Simulation summary

We ran DFT-LDA on Mg2GeSiN4 (space group Pc) ([100] axis strained uniaxially by -2%) and found that its a-axis lattice constant is 4.947 Å, its lattice parameter b is 6.545 Å, its c lattice constant is 5.359 Å, its mass density is 3.931 g/cc, its average nearest-neighbour interatomic distance is 1.842 Å and its shortest center-to-vertex distance in the Si coordination polyhedron is 1.733 Å.
When thallium gallium zirconium oxide (TlGaZr2O6) (space group Amm2) is calculated with GGA-PBEsol, the a-axis lattice constant is 7.986 Å, the lattice parameter b is 5.737 Å, the c lattice constant is 6.223 Å, the mass density is 6.436 g/cc and the average nearest-neighbour interatomic distance is 2.041 Å.
We ran r²SCAN on TaNbP2 (space group Imm2) (Imm2 order with 50% unlike pairs) and found that its a-axis lattice constant is 3.334 Å, its lattice parameter b is 3.323 Å, its c lattice constant is 34.32 Å, its mass density is 8.797 g/cc and its average nearest-neighbour interatomic distance is 2.532 Å.
We ran PBE+U on potassium manganese nickel fluoride (K2MnNiF6) (space group R3m) and found that its a-axis lattice constant is 5.963 Å and its c lattice constant is 30.04 Å.
In experiments on La (γ (bcc), Im-3m) at ambient pressure, a = 4.26 Å (above 865 °C). In experiments on La (γ, Im-3m) at ambient pressure, the density is 5.97 g/cm³ (higher allotrope, not at 20 C). We ran r²SCAN on La (space group Im-3m) (at 1 GPa) and found that its a-axis lattice constant is 4.205 Å, its mass density is 6.203 g/cc, its average nearest-neighbour interatomic distance is 3.642 Å, its shortest center-to-vertex distance in the La coordination polyhedron is 3.642 Å, its longest center-to-vertex distance in the La coordination polyhedron is 3.642 Å and its relative volume variation is -3.540 %.
We ran GGA-PBEsol on Ag2H2OS (space group Pm) (remark: doubtful) and found that its a-axis lattice constant is 4.171 Å.
When indium gallium magnesium oxide (InGaMgO4) (space group R3m) ((0001) biaxial strain, ε = +1.5%) is calculated with GGA-PBEsol, the a-axis lattice constant is 3.395 Å, the c lattice constant is 24.95 Å, the mass density is 5.455 g/cc, the average nearest-neighbour interatomic distance is 1.990 Å, the shortest center-to-vertex distance in the In coordination polyhedron is 2.202 Å and the longest center-to-vertex distance in the In coordination polyhedron is 2.230 Å.
We ran r²SCAN on BiSbTe3 (space group Immm) and found that its a-axis lattice constant is 4.460 Å, its lattice parameter b is 6.388 Å, its c lattice constant is 23.11 Å, its mass density is 7.199 g/cc and its average nearest-neighbour interatomic distance is 3.108 Å.